DFT results

PBE0-D3(BJ) on r2SCAN+rVV10 geometries run on amorphous LaAlO3, one Ar atom, at one cell's bottleneck, in a ring of 4 Al, 2 La and 6 O atoms, centred 1.13 Å from the nearest atom of the undisturbed glass, closest contact Ar to O 2.59 Å (remark: not checked against measurements; a learned potential made the glass; bonds of the glass change) finished: ETS − E_gas for permeation (TS: highest point of the easiest path through the glass, gas: free-gas reference state) = 3.60 eV
rev-vdW-DF2 run on AlI3 on Al/Ni-terminated NiAl(110) with preadsorbed acac (2.4 nm⁻²), 1.64 nm² cell, acac: acetylacetonate (remark: it may split as it lands) finished: net Bader charge of the adsorbate = -0.16 e, work function change upon adsorption, ΔΦ = 0.24 eV, harmonic ν_max of the adsorbate = 348 1/cm
r2SCAN+rVV10 run on periodic anatase TiO2/SnO2 (100) heterostructure, 3 and 1 cation planes in turn, stress-free, space group Pmma (remark: not checked against measurements) finished: average length of the bonds to titanium = 1.954 Å, minimum Ti bond distance d_min = 1.895 Å, effective coordination number of Ti = 5.9, maximum atomic displacement of Ti relative to its ideal position = 0.09 Å, average length of the bonds to tin = 2.024 Å, minimum Sn bond distance d_min = 1.988 Å
LDA run on Hf0.5Zr0.5O2:Be (Pca2₁, 3.12% cation-site substitution, 1.56% of O sites vacant for charge balance), (001) layer under equibiaxial strain of -2%, one Zr16Hf15BeO63 special quasi-random cell, domain-wall-free switching through Pbcm with oxygen displaced across the cation layers (remark: not checked against measurements) finished: ΔEsw (switching barrier) = 118.2 meV per formula unit, energy offset of the reversed-polarization state from the starting state, without dopant migration = 3.6 meV per formula unit, spontaneous polarisation along c, taken as half the switched charge = 65.8 μC/cm2